{"formula": "TaAuCoCd", "sg": "#119", "xc": "DFT-r2SCAN", "magnetization M [Bohr magnetons per atom]": 0.3}
{"formula": "Rb2MnBr2Cl2", "sg": "#35", "case": "superlattice with a 2 + 2 repeat", "xc": "DD-r2SCANH", "remark": "not the ground state", "magnetization M [Bohr magnetons per atom]": 0.7}
{"formula": "CrSCl", "case": "sheet, two layers, turned 180°, Cl over Cl", "xc": "DFT-HSE06", "magnetization M [Bohr magnetons per atom]": 1.0}
{"formula": "CaUSi4", "sg": "#119", "case": "superlattice with a 1 + 1 repeat", "xc": "PBEsol+SOC", "magnetization M [Bohr magnetons per atom]": 0.3}
{"formula": "Zn2VSe4", "sg": "#82", "xc": "WC", "magnetization M [Bohr magnetons per atom]": 0.1}
{"formula": "ScTiAu2", "sg": "#25", "case": "superlattice with a 3 + 3 repeat", "xc": "DFT-PBEsol", "magnetization M [Bohr magnetons per atom]": 0.2}
{"formula": "SmInSe2", "sg": "#166", "xc": "DFT-HSE06", "magnetization M [Bohr magnetons per atom]": 1.4}
{"formula": "MnIr3", "sg": "#194", "xc": "DFT-r2SCAN", "remark": "not the ground state", "magnetization M [Bohr magnetons per atom]": 0.6}
{"formula": "MoWFe2Pt4", "sg": "#123", "case": "superlattice with a 2 + 2 repeat", "xc": "LDA+SOC", "magnetization M [Bohr magnetons per atom]": 0.8}
{"formula": "Fe2CoNi2Ir7", "sg": "Cmm2", "case": "2 + 2 superlattice", "xc": "HSEsol", "magnetization M [Bohr magnetons per atom]": 1.0}
{"formula": "Co2FeAl", "sg": "Fm-3m", "experiment": "saturation moment per atom = 1.3 μB (Heusler, polycrystal, 4.2 K, SQUID magnetometry)", "xc": "PBEsol+SOC", "magnetization M [Bohr magnetons per atom]": 1.2}
{"formula": "Rh6FeIr", "sg": "#187", "case": "superlattice with a 1 + 1 repeat", "xc": "DFT-r2SCAN", "magnetization M [Bohr magnetons per atom]": 0.7}